Computed values

With PBEsol, we obtain for an ordered alloy with O substituting for 1 of 16 Si atoms in Si in Fd-3m (Si15O, Imm2, net charge 0, shear plane (111), shear direction [11-2], other σij = 0) (remark: the cell distorts with no load, and only one orientation of that was followed) a shear component of the Cauchy stress at an imposed shear strain of 21% of 5.33 GPa, a shear component of the Cauchy stress at an imposed shear strain of 24.5% of 5.44 GPa and a shear component of the Cauchy stress at an imposed shear strain of 28% of 5.44 GPa.